DFT results

1. alpha-Al2O3 (R-3c, No. 167), native O interstitial complexed with a C atom occupying an Al lattice site, charge -3, atom: O with 1 C at 1.25 Å and 2 Al at 1.93 to 2.02 Å, part of the defect: r2SCAN ground-state q_Bader(O) -1.38 e, Δq_Bader(O) relative to the pristine bulk 0.29 e
2. a-SiO2 functionalized with OH at 4.1 groups/nm², O atom (in a molecule with no bond to the surface; bonded to C; accepting 2 H bonds from O) of intact adsorbed butanal, 0.69 nm⁻² coverage: r2SCAN on r2SCAN+rVV10 geometries (remark: one small patch, and a learned potential made the glass; the surface is metastable, as it has a lower form; at best metastable, as a reacted form is lower) Bader atomic charge q(O) in the electronic ground state -1.19 e, Bader charge on core-ionised O, counting the hole's positive charge -0.69 e, Bader electron gain ΔN of the adsorbate in response to core ionization (overestimates the transferred charge) 0.10
3. OH-terminated m-HfO2(-111) (terminal OH: 2.3 nm⁻², bridging OH: 2.3 nm⁻²), surface O atom (bonded to 3 Hf, and to Hf of the adsorbate; 1.0 Å below the adsorbate-free surface's top heavy atom) beside the adsorbed product of the step O-H* + O-Hf(NEtMe)3* → (O)2Hf(NEtMe)2* + HNEtMe (earlier: Hf(NEtMe)4 binds at O-H and loses NEtMe as HNEtMe), 0.76 nm⁻² coverage: r2SCAN on r2SCAN+rVV10 geometries (remark: the product may have lower forms) Bader atomic charge q(O) in the electronic ground state -1.36 e, Bader charge on core-ionised O, counting the hole's positive charge -0.83 e